{"compound": "Fe3Co3Pt2", "space_group": "Fmmm", "method": "SevenNet-l3i5 (machine-learned potential)", "G_VRH [GPa]": 88.10, "Young's modulus E in the Hill approximation [GPa]": 236.1, "Poisson's ratio from the Hill-averaged bulk and shear moduli": 0.340, "longitudinal wave velocity of the polycrystalline aggregate [km s⁻¹]": 5.442, "polycrystalline shear wave velocity [km s⁻¹]": 2.679, "elastic-constant Debye temperature T_D [K]": 386.7}
{"compound": "V4Co5P5", "space_group": "I-4", "method": "r2SCAN meta-GGA", "E_form [eV per atom]": -0.7}
{"compound": "Mo2 S8 Ta1 Zr1", "space_group": "Pmm2, no. 25", "system": "(010) biaxial strain, ε = +2%", "method": "r2SCAN+rVV10", "mean density of states in a window of roughly ±0.4 eV centred on E_F [states/eV per atom]": 0.493, "ΔE vs. the undeformed cell [meV/atom]": 11.00, "half-trace of the in-plane stress tensor (compression negative) [GPa]": 4.527}
{"compound": "Hf2 N3 Y1", "space_group": "I4/mmm, no. 139", "method": "LAK", "mean density of states in a window of roughly ±0.2 eV centred on E_F [states/eV per atom]": 0.229}
{"compound": "C10H5ClF2N2OS", "space_group": "P-1, no. 2", "method": "rVV10", "E_form [eV per atom]": -0.3}
{"compound": "α-Mg2C3", "method": "HSE06+BSE", "median energy of optical transitions [eV]": 6.134}
{"compound": "Cd4 S1 Sb2", "space_group": "I4/mmm, no. 139", "method": "r2SCAN+SOC", "volume per atom [A^3/atom]": 28}
{"compound": "BaSr5Au4Zn4As8", "space_group": "C2/m", "system": "at 1 GPa", "method": "r2SCAN meta-GGA", "volume per atom [A^3/atom]": 24}
{"compound": "Nb5 Si3", "space_group": "I4/mcm, no. 140", "system": "-1.5% uniaxial deformation along [100]", "method": "HISS", "mean density of states in a window of roughly ±0.4 eV centred on E_F [states/eV per atom]": 0.311}
{"compound": "Nb2 S2 Se4 W1", "space_group": "P3m1, no. 156", "method": "SOGGA11", "remark": "doubtful: it includes the strain energy of another functional's geometry", "E_form [eV per atom]": -0.8}
{"compound": "Se1 Si1 Zn1", "space_group": "P3m1, no. 156", "system": "at the lattice parameters of ZnGeSe", "method": "DFT (PBEsol)", "mean density of states in a window of roughly ±0.2 eV centred on E_F [states/eV per atom]": 0.324, "mean Fermi speed [10⁵ m/s]": 8.241}
{"compound": "Cu4 Mg1 Y1", "space_group": "F-43m, no. 216", "method": "MS-PBEl", "E_form [eV per atom]": -0.3}